When hexagonal YMn3B2 (P6/mmm, hexagonal) is calculated with DFT (r2SCAN), the volume is 12.3 Å³ per atom.
We ran DFT (r2SCAN) on BaCu4N2 (P1) and found that its volume is 15.6 Å³ per atom.
We ran DFT (r2SCAN) on hexagonal CsLi4MgH7 (P63mc, hexagonal) and found that its volume is 12.1 Å³ per atom.
We ran DFT (r2SCAN) on BaV2Sb2 (I4/mmm) and found that its volume is 28.1 Å³ per atom.